DFT results

[HSE] In4GaSb2As3 (Cm), -0.5% biaxial strain in the (100) plane: calculated band gap = 0.21 eV
[rev-vdW-DF2] SrBi₂O₄ (No. 12): CBM effective mass = 0.45 m_e
[HSE] MnFeCo₃Ni₃ (No. 66): DOS near E_F (about ±0.4 eV) = 0.248 states/eV per atom, spin polarization around the Fermi energy = -18.75 %, highest spin magnetic moment among all atomic sites = 3.729 Bohr magnetons
[r²SCAN] Ba2BiTaO6 (C2/m), -1.5% uniaxial strain along [010]: E_strained − E_unstrained = 1.932 meV per atom, σ (uniaxial, tension positive) = -2.430 GPa
[r²SCAN] BeCaO2 (I-42d): elastic stiffness constant C33 = 129.5 GPa, elastic stiffness constant C44 = 83.93 GPa, ν_H = 0.321, polycrystalline longitudinal sound velocity = 8.014 km/s, shear sound speed (polycrystalline) = 4.117 km/s, elastic-constant Debye temperature T_D = 633.7 K
[r2SCAN+rVV10] PdNi₂InSb (No. 156): DOS near E_F (about ±0.2 eV) = 0.508 states/eV per atom
[LDA] CaTiIrAl (No. 129), -1.5% isotropic strain within the (110) plane (remark: doubtful: the average over energy may be far from the value at the Fermi level itself, and can even change the other way): DOS near E_F (about ±0.2 eV) = 0.343 states/eV per atom
[LDA] Sc₂Si₄O₁₁ (No. 2), +1.6% axial strain along [100] at fixed cross-section: calculated minimum vertical band gap = 4.008 eV
[r2SCAN+rVV10] Mo2AlC MAX phase (P63/mmc): calculated band gap = 0.00 eV
[GGA-PBEsol] TaVSi₆C₈ (No. 6), ε_[100] = +3%, uniaxial: cell volume per atom = 11.1 Å3/atom
[vdW-DF2] ScSiO (No. 166): cell volume per atom = 15.6 Å3/atom
[AM05+SOC] Fe₂CuCo₂NiGa₂ (No. 115): DOS near E_F (about ±0.2 eV) = 0.737 states/eV per atom, highest spin magnetic moment among all atomic sites = 2.506 Bohr magnetons, largest single-atom μ_orb (magnitude) = 0.056 Bohr magnetons
[MS-B86bl] MnIr₃O₈ (No. 166), ε_[11-20] = -1%, uniaxial: magnetic moment = 0.18 Bohr magnetons per atom
[r²SCAN] Cd₅HgS₃Te₃ (No. 8): cell volume per atom = 30.1 Å3/atom
[r²SCAN] B20 MnGe, +2% isotropic strain within the (111) plane: magnetic moment = 1.33 Bohr magnetons per atom [experimental value: unstrained MnGe (B20, P213): saturation moment per atom = 0.95 μB (in a saturating field, 5 K, approximate; field-induced technical saturation above about 13 T, helimagnet, magnetization curves)]
[vdW-DF-cx] ordered InTe₀.₅Se₀.₅ (No. 69): heat of formation = -0.38 eV atom⁻¹